DFT results

Ba3La2(CO3)5F2 (space group C2/m) | r²SCAN | one-dimensional r.m.s. amplitude of vibration of barium atoms at 298 K: 0.096 Å | one-dimensional r.m.s. amplitude of vibration of lanthanum atoms at 298 K: 0.076 Å | one-dimensional r.m.s. amplitude of vibration of carbon atoms at 298 K: 0.087 Å | one-dimensional r.m.s. amplitude of vibration of oxygen atoms at 298 K: 0.111 Å | one-dimensional r.m.s. amplitude of vibration of fluorine atoms at 298 K: 0.128 Å